According to DFT-HSE06, AlGaAg2O4 [P-3m1] has an ε∞ of 4.98, a refractive index n of 2.23, a double refraction of 0.088, a R (below Eg) of 0.145 and an αel of 12.5 Å³ per formula unit.

According to DFT-HSE06, MgSb2Te4 [R-3m] has an ε∞ of 19.0, a refractive index n of 4.36, a double refraction of 0.823, a R (below Eg) of 0.393 and an αel of 44.7 Å³ per formula unit.